Simulation summary

With r2SCAN ΔSCF on r2SCAN+rVV10 geometries, we obtain for a surface Ga atom (bonded to 3 F and 3 O; 1.5 Å below the adsorbate-free surface's top heavy atom) beside reacted SiMe3Cl (split into C3H9Si (on F) and Cl (on Ga)) on β-Ga<sub>2</sub>O<sub>3</sub>(010) fluorinated with 2.9 terminal F and 8.7 bridging F per nm² (adsorbed at a surface density of 0.73 × 10¹⁴ per cm²) (remark: its lab check passed, but had no case like this; the surface is metastable, as it has a lower form; its calibration, in a metal, may not carry over; other products may be lower) a BE(Ga 2p3/2) relative to E<sub>vac</sub> of the surface prior to adsorption (single-line experimental calibration) of 1124.48 eV. With HSE06 ΔSCF on r2SCAN+rVV10 geometries, we obtain for a surface Ga atom (bonded to 3 As, and to O of the adsorbate; 0.3 Å below the adsorbate-free surface's top heavy atom) beside the adsorbed product of the step MeOH → OMe* + H* (MeOH dissociates at a bond to H) on clean (110) surface of GaAs (adsorbed at a surface density of 0.74 × 10¹⁴ per cm²) (remark: its lab check passed, but had no case like this; its calibration, in a metal, may not carry over; the product may have lower forms) a BE(Ga 2p3/2) relative to E<sub>vac</sub> of the surface prior to adsorption (single-line experimental calibration) of 1121.64 eV. With PBEsol ΔSCF on r2SCAN+rVV10 geometries, we obtain for a Ga atom (bonded to 3 C, and to N of the surface) of intact adsorbed GaEt3 on bare AlN(10-10) (coverage 1.08 per nm²) (remark: its lab check passed, but had no case like this; its calibration, in a metal, may not carry over; at best metastable, as a reacted form is lower) a BE(Ga 2p3/2) relative to E<sub>vac</sub> of the surface prior to adsorption (single-line experimental calibration) of 1121.68 eV. Calculations on a surface Ga atom (bonded to 3 N, and to N of the adsorbate; 0.1 Å below the adsorbate-free surface's top heavy atom; one of 2 alike) beside intact adsorbed N2H4 on clean (10-10) surface of GaN (adsorbed at a surface density of 1.01 × 10¹⁴ per cm²) with HSE06 ΔSCF on r2SCAN+rVV10 geometries (remark: its lab check passed, but had no case like this; its calibration, in a metal, may not carry over) yield a BE(Ga 2p3/2) relative to E<sub>vac</sub> of the surface prior to adsorption (single-line experimental calibration) of 1121.97 eV. With HSE06 ΔSCF on r2SCAN+rVV10 geometries, we obtain for a surface Ga atom (bonded to 2 As, and to O of the adsorbate; 1.1 Å below the adsorbate-free surface's top heavy atom) beside reacted O3 (split into O2 (on As and Ga) and O (on As and Ga)) on clean (110) surface of In<sub>0.5</sub>Ga<sub>0.5</sub>As (adsorbed at a surface density of 0.69 × 10¹⁴ per cm²) (remark: its lab check passed, but had no case like this; the alloy is an ordered stand-in; its calibration, in a metal, may not carry over; other products may be lower) a BE(Ga 2p3/2) relative to E<sub>vac</sub> of the surface prior to adsorption (single-line experimental calibration) of 1122.33 eV. With PBEsol ΔSCF on r2SCAN+rVV10 geometries, we obtain for a surface Ga atom (bonded to 3 O, and to N of the adsorbate; 1.5 Å below the adsorbate-free surface's top heavy atom) beside the adsorbed product of the step O-SnMe(NMe2)2* + H2O → O-SnMe(NMe2)(OH)* + HNMe2 (earlier: SnMe(NMe2)3 binds at O-H and loses NMe2 as HNMe2) on amorphous InGaZnO4 with 6.9 OH per nm² (coverage 0.86 per nm²) (remark: its lab check passed, but had no case like this; one small patch, and a learned potential made the glass; the surface is metastable, as it has a lower form; its calibration, in a metal, may not carry over; the product may have lower forms) a BE(Ga 2p3/2) relative to E<sub>vac</sub> of the surface prior to adsorption (single-line experimental calibration) of 1122.03 eV. Calculations on a Ga atom (in C2H7GaN; bonded to N and C, and to 2 O of the surface) of the adsorbed product of the step O-GaEt2* + NH3 → O-GaEt(NH2)* + C2H6 (earlier: GaEt3 binds at O-H and loses Et as C2H6) on α-cristobalite SiO2(101) with 4.9 single silanols per nm² (coverage 0.61 per nm²) with PBEsol ΔSCF on r2SCAN+rVV10 geometries (remark: its lab check passed, but had no case like this; its calibration, in a metal, may not carry over; the product may have lower forms) yield a BE(Ga 2p3/2) relative to E<sub>vac</sub> of the surface prior to adsorption (single-line experimental calibration) of 1123.36 eV.